HSE06-D3(BJ) on r2SCAN+rVV10 geometries predicts that a ZrS2-supported SnSSe layer (S-Sn-Se upward) in AbC BaC registry (sites lettered from the bottom, anions in capitals, strained to a common lattice) (remark: not checked against measurements) has a potential step ΔV (upper minus lower vacuum) of 287.3 mV.